Computed values

crystal, system, functional, remark, ⁶⁷Zn quadrupole coupling C_Q (eQV_zz/h) [MHz]
amorphous phase of InGaZnO4 (3 K/ps quench), "Zn atom (bonded to 4 O at 1.90 to 2.08 Å), melt-quench model no. 7, without defects", r2SCAN with semicore states, such values missed their lab check; a learned potential made the glass, -24.8